According to r2SCAN meta-GGA, a Ga atom (bonded to 4 O; 3.09 Å from the defect) at interstitial H (charge -1; as a hydroxyl; nearest metals Ga at 2.6 Å, Ga at 2.6 Å, Ga at 2.8 Å, Ga at 2.8 Å and In at 3.0 Å) in amorphous In-Ga mixed oxide with a molar In-to-Ga ratio of 1:5 (remark: not checked against measurements; a learned potential made the glass; the structure isn't a minimum in HSE06; metals trap two of the electrons, and in HSE06 such forms are almost never as stable as charge +1; includes a lasting rearrangement of the glass; without the cell's charged background, about 0.2 eV higher per unit of positive charge; with the core hole its sign may differ) has an initial-state Ga 1s binding-energy shift (relative to its element's mean in the defect-free film) of 0.23 eV and an initial-state Ga 1s binding-energy shift (relative to the same atom without the defect) of -0.07 eV.